Task: estimate the r2SCAN+rVV10 result for In3Zr10Sb3 in No. 189.
Answer: bulk elastic modulus 113 GPa

Q: What does r2SCAN give for CaThAs2O8 in No. 119?
A: The bulk elastic modulus is 125 GPa.

Task: estimate the r2SCAN result for Tc2Mg5 in No. 194.
Answer: bulk elastic modulus 64 GPa

Q: What does r2SCAN give for Ga7PdFe8Te8O48 in No. 5?
A: The bulk elastic modulus is 185 GPa.